HSE06 gives the tetragonal AlInAs$_{2}$(001) [zincblende (100)]/tetragonal CdSnAs$_{2}$(100) heterointerface, coincidence cell 4 (remark: not checked against measurements) a valence offset (film less substrate) of -0.26 eV.

HSE06 + spin-orbit coupling gives BaRh$_{2}$Si$_{9}$ (C2/c, #15) a undoped Seebeck coefficient (third, 600 K) of 9 μV/K and a undoped Seebeck coefficient (third, 900 K) of -24 μV/K.